At the HSE06 + Boltzmann transport with a constant mean free path level, Li4RhH5 (I4/mmm) (r2SCAN structure) (remark: the same calculation in r2SCAN missed its lab check) shows an ordinary weak-field Hall coefficient at 295 K (negative if electron-like) (field along a) of 0.209 ×10⁻¹⁰ m³/C, an ordinary weak-field Hall coefficient at 295 K (negative if electron-like) (field along c) of -6.87 ×10⁻¹⁰ m³/C and an ordinary weak-field Hall coefficient at 295 K (negative if electron-like) (averaged over directions) of -2.15 ×10⁻¹⁰ m³/C.